formula, system, functional, remark, result
α-cristobalite SiO2(101) with 4.9 single silanols per nm², "C atom (in a molecule with no bond to the surface; bonded to 3 H and Si; one of 3 alike) of intact adsorbed SiMe3(NMe2), coverage 0.61 per nm²", PBEsol ΔSCF on r2SCAN+rVV10 geometries, not checked against measurements, C 1s binding energy shift vs. C bound to 3 H and Si in gas-phase DMATMS -0.06 eV
clean (001)-oriented monoclinic HfO2 surface, "C atom (in C6H16NSi; bonded to 3 H and C; one of 4 alike) of reacted SiH3(NiPr2) (split into C6H16NSi (on Hf and O) and H (on Hf)), θ = 0.95 nm⁻²", r2SCAN ΔSCF on r2SCAN+rVV10 geometries, "not checked against measurements; the surface is metastable, as it has a lower form; other products may be lower", C 1s XPS chemical shift referenced to the C atom bonded to C and 3 H in the free SiH3(NiPr2) molecule -0.03 eV; initial-state contribution to the C 1s core-level shift relative to C bonded to 3 H and C in gas-phase SiH3(NiPr2) 0.71 eV; core-hole screening contribution to the C 1s binding energy shift with respect to C bound to 3 H and another C in gaseous SiH3(NiPr2) -0.74 eV
"F- and NH-terminated amorphous Si3N4 (4.3 and 4.3 per nm², respectively)", "C atom (bonded to 3 H and Al; one of 3 alike) of intact adsorbed AlMe3, θ = 0.86 nm⁻²", r2SCAN ΔSCF on r2SCAN+rVV10 geometries, "not checked against measurements; one small patch, and a learned potential made the glass; the surface is metastable, as it has a lower form", "C 1s XPS chemical shift vs. gas-phase Al(CH3)3 (its C bonded to 3 H and Al) -1.96 eV; initial-state C 1s CLS (ref.: C bonded to 3 H and Al in gas-phase TMA, AlMe3) -1.00 eV; final-state part of the C 1s binding-energy shift vs. C bonded to 3 H and Al in gas-phase TMA -0.96 eV"
amorphous Al2O3 with 7.2 OH per nm², "C atom (bonded to 3 H and N; one of 10 alike) of intact adsorbed Ta(NMe2)5, coverage 0.45 per nm²", PBEsol ΔSCF on r2SCAN+rVV10 geometries, "not checked against measurements; one small patch, and a learned potential made the glass; the surface is metastable, as it has a lower form; partly dissociated, with a bond stretched by over 18%; at best metastable, as a reacted form is lower; a bond of the surface opens", shift of the C 1s binding energy relative to C bonded to 3 H and N in gaseous Ta(NMe2)5 -0.41 eV